DFT results

CF3 adsorbed on bare Ge(100), with buckled dimers (p(2×2)), coverage 0.78 per nm², intact by r2SCAN+rVV10 (remark: this method missed its lab check) -> ΔE_ads (negative means binding) -2.35 eV
MoCl₄ on Mo(111) by rev-vdW-DF2 (remark: this method missed its lab check; some starts fell apart, so it may be short-lived) -> binding energy to the surface (negative if bound) -5.66 eV, ΔEf (vs. Mo(s), HCl(g), H₂(g)) -6.13 eV
tricarbonyl(1,3-cyclohexadiene)ruthenium adsorbed on α-cristobalite SiO2(101) with 2.4 OSiMe3 and 2.4 OH per nm², coverage 0.61 per nm², intact by ωB97M-V//r2SCAN+rVV10 (remark: not checked against measurements; distant slab atoms move, so it may depend on the cell's size; one of several forms of this termination) -> ΔE_ads (negative means binding) -0.62 eV
AsH3 adsorbed on bare β-Ga2O3(010), coverage 0.73 per nm², intact by RPBE-D3//r2SCAN+rVV10 (remark: not checked against measurements; the surface is metastable, as it has a lower form; at best metastable, as a reacted form is lower in r2SCAN+rVV10) -> ΔE_ads (negative means binding) -0.85 eV
Sn(NMe2)4 adsorbed on β-Si3N4(0001) with 6.0 OH and 6.0 NH per nm², coverage 0.67 per nm², intact by ωB97M-V//r2SCAN+rVV10 (remark: not checked against measurements; the surface is metastable, as it has a lower form) -> ΔE_ads (negative means binding) -1.24 eV
NH₃ on the bare (111) surface of bixbyite Y₂O₃, coverage 0.52 per nm², intact by RPA+rSE@PBEsol//r2SCAN+rVV10 (remark: not checked against measurements) -> ΔE_ads (negative means binding) -0.96 eV
N₂O on an amorphous Al₂O₃ film surface with [OH] = 7.2 nm⁻², coverage 0.90 per nm², intact by r2SCAN+rVV10 (remark: not checked against measurements; one small patch, and a learned potential made the glass; the surface is metastable, as it has a lower form) -> ΔE_ads (negative means binding) -0.49 eV
CH₄ on an amorphous HfO₂ film surface with [OH] = 6.7 nm⁻², coverage 0.84 per nm², intact by ωB97M-V//r2SCAN+rVV10 (remark: not checked against measurements; one small patch, and a learned potential made the glass) -> ΔE_ads (negative means binding) -0.32 eV